First-principles data

## amorphous SiO₂ surface with an OH density of 4.1 nm⁻², MoO2Cl2 adsorbed on a full inhibitor layer of trimethoxy(propyl)silane (bound by Si(nPr)(OMe)3 + H* → SiC5H13O2* + CH4O; 2.8 per nm²), 1.45 nm² supercell
rev-vdW-DF2//r2SCAN+rVV10 results
remark: not checked against measurements; one patch of a glass that a learned potential made; the slab has a lower form
adsorption energy for molecular (undissociated) adsorption, negative if favorable: -0.34 eV

## bare W(110), HfCl4 adsorbed on a full inhibitor layer of acetic acid (bound by AcOH → C2H3O2* + ½ H2; 7.4 per nm²), less one molecule per cell,, 1.48 nm² cell
optB88-vdW//r2SCAN+rVV10 results
remark: not checked against measurements; a better pose may have been missed
adsorption energy for molecular (undissociated) adsorption, negative if favorable: -0.47 eV